DFT results

La4PdNiO8 [C2/m] by HSE06 hybrid DFT (remark: not the ground state) => maximum atom-resolved spin moment 1.665 μB
Hf2V2Pd4Si7 [I4/mmm] by DFT (PBE) => E_f -0.50 eV/atom
K₂CdF₂I₂ [P4/mmm, no. 123] by HSE06@PBE => computed direct band gap 3.730 eV
Pd2Si [Fm-3m] by BLYP => density of electronic states g(E) within roughly 0.2 eV on either side of the Fermi level 0.613 states/eV per atom, mean Fermi speed 5.717 10⁵ m/s
Mg₂Zn₃O₅ [R3̄m, no. 166], P = 6 GPa by DFT (PBE) => computed energy band gap 1.81 eV [observed: Zn0.6Mg0.4O (alloy, wurtzite, P63mc): optical gap = 4.35 eV (film, 298 K, approximate, excitonic absorption edge, barrier layers, optical transmittance)]
Ta6WB7 [C2/m], on the lattice of Ta6WC7 by r2SCAN meta-GGA => density of electronic states g(E) within roughly 0.4 eV on either side of the Fermi level 0.196 states/eV per atom
DyPtBi [F-43m], -0.5% biaxial strain in the (001) plane by r2SCAN meta-GGA (remark: doubtful: the cells may be in different spin or electronic states, so their differences needn't come from the stated change) => density of electronic states g(E) within roughly 0.2 eV on either side of the Fermi level 1.746 states/eV per atom, mean Fermi speed 0.891 10⁵ m/s, spin polarization P close to the Fermi level -88.17 %, maximum atom-resolved spin moment 4.769 μB
Ge2As2Te5 [P3m1], P3m1 order with 29% unlike pairs by MACE-MPA-0 (machine-learned potential) (remark: doubtful: it includes the strain energy of another functional's geometry) => configurational energy relative to the ordered P3̄m1 structure containing 29% unlike pairs -0.793 meV/atom
KLaSi₄ [Pmmm, no. 47] by DFT (PBE) => E_f -0.21 eV/atom
LiGaSe₂ [R3m, no. 160] by DFT (PBEsol) => a-axis lattice constant 3.998 Å, c lattice constant 20.05 Å, ρ 4.211 g/cc, ⟨dNN⟩ 2.384 Å [observed: LiGaSe2 (Pna21): density = 4.24 g/cm³ (single crystal, calculated from X-ray cell)]
Hf₃MoN₂ [Amm2, no. 38], [001] axis strained uniaxially by +2.4% by DFT (PBEsol) => cell volume per atom 14.4 Å3/atom
Ge2ZrTiO6 [Fm-3m] by SCAN (remark: doubtful) => reciprocal of the direction-averaged inverse hole effective mass 1.591 m_0
MgCdZn₂O₄ [Amm2, no. 38] by DFT (PBE) => E_f -1.59 eV/atom
Al₄As₃PO₁₆ [I4̄, no. 82], [001] axis strained uniaxially by -3% by HSE06@PBE => computed energy band gap 6.34 eV
layered hexagonal MgMoN₂ by r2SCAN meta-GGA => computed energy band gap 1.08 eV
In₃Al₃AsSb₅ [Pmm2, no. 25], biaxial ε∥ = +1%, (001) plane by r2SCAN meta-GGA => E(ε) − E(0) 1.450 meV/atom, ⟨σ∥⟩ (tension positive) 0.746 GPa
BaSrZrTiO₆ [Pmm2, no. 25], biaxial ε∥ = +4.5%, (001) plane by r2SCAN meta-GGA => computed energy band gap 2.58 eV
AgPb₄O₄Cl [P4/n, no. 85], biaxial ε∥ = -0.75%, (001) plane by rev-vdW-DF2 => relative change in the (001) interplanar spacing 0.380 %
ScLuIn₂O₆ [P3̄m1, no. 164], P = 5 GPa by DFT (PBEsol) => cell volume per atom 12.8 Å3/atom
GaAlSb₂ [P4̄m2, no. 115], P = 1 GPa by GLLB-SC => computed direct band gap 0.892 eV
K3ClI2 [P-3m1], +2.4% biaxial strain in the (11-20) plane, other dimensions held by r2SCAN meta-GGA => frequency of the lowest Γ-point optical mode (negative values denote imaginary frequencies) 39.62 1/cm, average high-frequency dielectric constant 2.548, static refractive index n(0) averaged over directions 1.596
MgS [P6₃mc, no. 186] by DFT (PBE) => E_f -1.42 eV/atom [observed: MgS (Fm-3m): formation enthalpy = -346 kJ/mol (298.15 K)]
In₃AlSbN₃ [Pmm2, no. 25] by DFT (PBE) => E_f 0.09 eV/atom
InGaN₂ [P3m1, no. 156], (112̄0) biaxial strain, ε∥ = +3%, ε⊥ = 0 by DFT (PBE) => E(ε) − E(0) 23.98 meV/atom, ⟨σ∥⟩ (tension positive) 8.781 GPa
Cd₃Hg₂S₅ [I4̄m2, no. 119] by MS2 => cell volume per atom 25.7 Å3/atom
Fe₃Co₂Ni₇ [P4̄m2, no. 115] by r2SCAN meta-GGA => magnetic moment per atom 1.42 Bohr magnetons per atom
BiMn2AsO6 [R3] by DFT (PBE) => maximum atom-resolved spin moment 3.706 μB
Tl₂CdGeTe₄ [I4̄2m, no. 121], [001] axis strained uniaxially by +1% by PET-MAD-S 1.6 (machine-learned potential) => frequency of the lowest Γ-point optical mode (negative values denote imaginary frequencies) 21.33 1/cm
Ga₃AlP₃As [Cm, no. 8], biaxial ε∥ = +3%, (001) plane by DFT-LDA => reciprocal of the direction-averaged inverse hole effective mass 0.184 m_0, E(ε) − E(0) 17.64 meV/atom, ⟨σ∥⟩ (tension positive) 4.456 GPa
LaBN₂ [P1̄, no. 2], biaxial ε∥ = +1.5%, (010) plane by DFT (PBEsol) => longest La bond length in the first coordination shell 3.027 Å, relative change in the (010) interplanar spacing -1.269 %
Mn₂SeTe, atomically thin sheet by DFT (PBEsol) (remark: doubtful) => work function φ 4.56 eV
Ni₂CuAg [F4̄3m, no. 216] by MACE-MPA-0 (machine-learned potential) => frequency of the lowest Γ-point optical mode (negative values denote imaginary frequencies) 142.5 1/cm